Calculated properties

Calculations on a (010) slab of Ti2ZnN [Cmcm, No. 63] with r²SCAN yield a non-dissociative NH3 adsorption energy with the r2SCAN functional of -0.55 eV.

With r²SCAN, we obtain for a (10-10) slab of Hf2AsP [P63/mmc, No. 194] a non-dissociative NH3 adsorption energy with the r2SCAN functional of -1.31 eV.

Calculations on a (201) slab of Zr2CdIn [Cmmm, No. 65] with r²SCAN yield a non-dissociative NH3 adsorption energy with the r2SCAN functional of -1.14 eV.

Calculations on the (11-20) surface of MnGa [R-3m] with r²SCAN yield a non-dissociative NH3 adsorption energy with the r2SCAN functional of -0.94 eV.

Calculations on the (111) surface of AuCu3-type ScIn3 [Pm-3m] with r²SCAN yield a non-dissociative NH3 adsorption energy with the r2SCAN functional of -0.94 eV.

With r²SCAN, we obtain for a (041) slab of Sc4O [Cmce, No. 64] a non-dissociative NH3 adsorption energy with the r2SCAN functional of -1.00 eV.

Calculations on a (20-1) slab of Ba4Mg [C2/m, No. 12] with r²SCAN yield a non-dissociative NH3 adsorption energy with the r2SCAN functional of -0.58 eV.

Calculations on a (110) slab of Zr4CoBi2 [I4/mcm, No. 140] with r²SCAN yield a non-dissociative NH3 adsorption energy with the r2SCAN functional of -0.95 eV.